[EAM (force field)] Pt5Ag in P4/mmm, (1 1 0) surface plane, t_film = 9.8 Å: γ_surf = 2.02 J/m²
[MACE-MPA-0 (machine-learned potential)] CoPdSi4 in R-3m, (11-20) surface plane, t_film = 5.8 Å (remark: doubtful: the cell's symmetry or starting geometry may have kept it from a lower structure): γ_surf = 1.30 J/m²
[LAK] cadmium(II) oxide in I4/m, (1 0 1) surface plane, t_film = 10.4 Å (remark: doubtful: it includes the strain energy of another functional's geometry): γ_surf = 0.66 J/m² [experiment: CdO (Fm-3m): mean surface energy 0.5 J/m² (rough surface enthalpy from heat of dissolution of powder, heat of solution calorimetry)]
[PBEsol] RbAuCdS2 in Pcca, (001) surface, 7.0 Å film: γ_surf = 0.45 J/m²
[LDA] Rb3O4F in I4/mmm, (100) surface, 10.1 Å film: γ_surf = 0.42 J/m²
[PBEsol] PtSbSe in P213, (0 0 1) surface plane, t_film = 6.3 Å: γ_surf = 0.65 J/m²
[PBEsol] rock salt tin arsenide in Fm-3m, (1 1 0) surface plane, t_film = 4.0 Å: γ_surf = 0.48 J/m²
[HSE06] CdZn3Se2Te2 in R3m, (11-20) surface plane, t_film = 8.4 Å: γ_surf = 0.26 J/m²